{"formula": "C₁₀H₁₀F₂N₆O₆", "sg": "P2₁/c", "xc": "r2SCAN+SOC", "r²SCAN bandgap including SOC [eV]": 3.44}
{"formula": "CsLiMgS₂", "sg": "C2/m", "xc": "r2SCAN+SOC", "r²SCAN bandgap including SOC [eV]": 3.86}
{"formula": "SrCaZnSbAs", "sg": "Cmc2₁", "xc": "r2SCAN+SOC", "r²SCAN bandgap including SOC [eV]": 0.59}
{"formula": "LiCaAlF₆ (LiCAF)", "xc": "r2SCAN+SOC", "r²SCAN bandgap including SOC [eV]": 8.81, "experiment": "optical gap 10.7 eV (optical absorption edge)"}
{"formula": "RbLiMgSe₂", "sg": "C2/m", "xc": "r2SCAN+SOC", "r²SCAN bandgap including SOC [eV]": 3.14}
{"formula": "Sr2PdPtO6", "sg": "R-3", "xc": "r2SCAN+SOC", "r²SCAN bandgap including SOC [eV]": 0.44}
{"formula": "Tl₂Nb₃Br₉", "sg": "C2/m", "xc": "r2SCAN+SOC", "r²SCAN bandgap including SOC [eV]": 1.07}
{"formula": "Ba₅In₄Te₄Se₇", "sg": "Imm2", "xc": "r2SCAN+SOC", "r²SCAN bandgap including SOC [eV]": 1.37}